DFT (PBEsol) gives a (101)-oriented surface of Ge3Nb4W [I4/mcm, No. 140] (11.4 Å slab) a workfunction of 4.16 eV. r2SCAN meta-GGA gives a (100)-oriented surface of MnTiW2 [P4/nmm, No. 129] (4.3 Å slab) (remark: doubtful) a workfunction of 4.53 eV. HISS predicts that a (001)-oriented surface of As2GeNi5 [Immm, No. 71] (16.8 Å slab) has a workfunction of 5.35 eV. DFT (PBEsol) predicts that a (100)-oriented surface of potassium trifluoroargentate(II) [Pnma, No. 62] (9.2 Å slab) has a workfunction of 6.16 eV.